| Compound | Symmetry | System | Method | Remark | ⁹¹Zr principal hyperfine coupling constant of smallest magnitude [MHz] | A(⁹¹Zr) principal value (middle in magnitude) [MHz] | Largest-magnitude principal value of the ⁹¹Zr hyperfine tensor [MHz] |
|---|---|---|---|---|---|---|---|
| monoclinic ZrO<sub>2</sub> | - | complex of a nitrogen dopant on an oxygen site and a lanthanum dopant on a zirconium site (N<sub>O</sub>–La<sub>Zr</sub>), charge +1, spin 1/2, on the O site with 3 Zr at a mean 2.09 Å, about C1 symmetry, nucleus: Zr with 6 O at 2.06 to 2.29 Å and 1 N at 2.31 Å, 2.31 Å from the atom with the most spin | HSE06 | the isotropic part is numerically unsure by about 3 MHz; the isotropic part lacks core polarization | 9.14 | 9.24 | 11.2 |
| HfZrO4 | Pc | C on O's site next to C on O's site, polar orthorhombic phase, Hf and Zr in alternate (001) planes, charge -1, spin 1/2, on the O site with 2 Hf and 2 Zr at a mean 2.19 Å and the O site with 2 Hf and 2 Zr at a mean 2.19 Å, about C1 symmetry, nucleus: Zr with 6 O at 2.04 to 2.76 Å and 2 C at 2.17 to 2.21 Å, 2.21 Å from the atom with the most spin | HSE06 | hardly checked against measurements for such a metal; this charge is never the stable one; the isotropic part is numerically unsure by about 3 MHz; the isotropic part lacks core polarization | 8.61 | 9.60 | 12.2 |